Crystal, Symmetry, Case, Functional, Result
La2FeAlO6, R-3, "neutral Al vacancy, 40-atom cell", DFT-PBEsol, maximum local spin moment 3.585 μB
t-zirconia, -, "P_{O} defect, 1 in 16", DFT-PBEsol, net spin magnetization integrated over the cell 1 μB; maximum local spin moment 0.250 μB
Na2TaNbO6, C2, -, DFT-HSE06, calculated widest band gap in the vicinity of the Fermi level 5.427 eV; calculated electronic gap between occupied and empty levels 5.427 eV
LaAu2Sn, Fm-3m, "(110) surface, 5.1 Å film", DFT-PBE, γ_surf 0.78 J m-2